First-principles data

[HSE06] cubic BaTiO3 (space group Pm-3m): calculated direct band gap = 3.30 eV; vs expt.: band gap 3.41 eV (thermal gap from high-temperature equilibrium conductivity (above 600 C), conductivity minimum vs PO2)
[r2SCAN] W2Mo (space group #69), (111) surface: E_vac − EF = 4.37 eV
[r2SCAN+rVV10] ScAlCO (space group R-3m), (01-12) surface: VBM depth below vacuum = 3.63 eV
[r2SCAN] K3AlTe3 (space group #14): V/N = 38.4 A^3/atom
[r2SCAN] DyCd3 (space group Cmcm): V/N = 23.1 A^3/atom
[r2SCAN] TbNi2Ge2 (space group #139), (001) surface, spin-restricted: surface formation energy = 1.51 J/m2
[r2SCAN+rVV10] Pb2BiAsTe2 (space group #15), neutral point defect V_Te: vacancy-induced change in total magnetic moment = 0.00 μ_B
[PBEsol] LaPd6Sn4 (space group #187): V/N = 19.1 A^3/atom
[r2SCAN+rVV10] AgAlP2S6 (space group #5): V/N = 20.3 A^3/atom
[r2SCAN] ullmannite-type IrSbSe: net spin moment = 0.00 μ_B/atom
[r2SCAN] MgCdZn2O4 (space group #121): mass density = 5.38 g/cm3, E_compound − E_competing phases = 71 meV/atom, energy of cohesion = 3.93 eV/atom
[r2SCAN+U] rhodonite (CaMn4Si5O15): calculated bandgap energy = 3.36 eV
[r2SCAN] ThMn2Si2 (space group #139): incompressibility = 106 GPa
[LDA] FeB-type hafnium monoboride (space group #62), (001) surface: E_vac − EF = 3.72 eV
[the study of doping limits (r2SCAN, against HSE06's band edges)] Hg2Cd2ZnTe5 (space group I-4m2): n-type doping limit below the conduction band minimum = -0.27 eV, E_pin(p-type) − E_VBM = -0.22 eV
[r2SCAN+rVV10] Bi3AuSe2 (space group P-3m1), (0001) surface: E_vac − EF = 5.53 eV
[r2SCANh] LuBi16Mg7O48 (space group #69): calculated bandgap energy = 0.00 eV
[r2SCAN+rVV10] CdGaAsS (space group #160): calculated bandgap energy = 1.04 eV
[r2SCAN] Ca2ZnO3 (space group #36): calculated direct band gap = 3.14 eV
[r2SCAN] ZnSnBiSb (space group #160), face: (0 0 1) (remark: on (0001)): r2SCAN potential of zero charge E_pzc = -0.60 V, double-layer capacitance (r2SCAN) = 12.4 μF/cm²
[r2SCAN] Ba3In3Al2 (space group #63), (010) surface (remark: on (010), N next to Ba, H to Ba and In): ΔE‡_diss(NH3*, r²SCAN) = 0.97 eV, energy barrier for dissociating gaseous NH3 on the surface (r²SCAN) = 0.39 eV, dissociative chemisorption energy of NH3 with fragments on neighbouring sites at the r²SCAN level = -0.90 eV, ETS for NH3 dissociation in r2SCAN = 0.389 eV
[r2SCAN] Mn2RhTe6 (space group P-31m): net spin moment = 0.00 μ_B/atom
[r2SCAN] HfGe2O6 (space group C2/c): V/N = 14.0 A^3/atom
[PBEsol] Hf3ZrN2 (space group #12): formation enthalpy = -1.33 eV/atom